First-principles data

Pb₄O₃Br₂ (P4₂/mcm, no. 132) / PBE / calculated band gap 1.2 eV
SrCu₂Pb₂ (P4/nmm, no. 129) / r2SCAN / calculated band gap 0.0 eV
RbTaF₆ (Fm3̄m, no. 225) / r2SCAN0 / calculated band gap 10.2 eV
LiAl(PO₄)(OH) (P1̄, no. 2) / r2SCAN+rVV10 / calculated band gap 6.7 eV